When a free-standing (111) film of 2 cation layers cut from polar orthorhombic (Pca21) ZrO2 (polar axis c, with 1 × (OH⁻ added on the positive face and H⁺ added on the negative face) per 46 Å² cell) is calculated with r²SCAN+rVV10 (remark: not checked against measurements), the d_avg(OH–cation) for 2-fold coordination at the negative polar surface is 2.21 angstrom and the average net Bader charge of 2-fold cation-coordinated OH at the negative polar surface is -0.71 e.
We ran r²SCAN+rVV10 on a freestanding polar orthorhombic (Pmn2_1) HfO2 (110) slab with 5 cation layers (indexed on a 3.4 × 5.1 × 3.8 Å cell, with 2 H2O taken up on each face per 47 Å² cell) (remark: not checked against measurements; sensitive to the arrangement of H) and found that its average bond length of OH bonded to 2 cations on the surface with the lower vacuum level is 2.12 angstrom and its average partial charge (Bader) on OH attached to 2 cations on the face where the vacuum level is lower is -0.68 e.